{"formula": "Ga6Al2N5P3", "sg": "Pm", "case": "neutral Ga vacancy (site 2 of 6), 32-atom cell", "xc": "PBEsol", "remark": "doubtful: the moment doesn't fit the electron count, so bands are partly filled on this k-mesh", "total spin magnetic moment of the cell [μ_B]": 1.441, "maximum site-projected spin moment [μ_B]": 0.313}
{"formula": "HgO", "sg": "P3221", "case": "Au substituting for Hg, 1 in 12", "xc": "r²SCAN+D3(BJ)", "total spin magnetic moment of the cell [μ_B]": 1, "maximum site-projected spin moment [μ_B]": 0.318}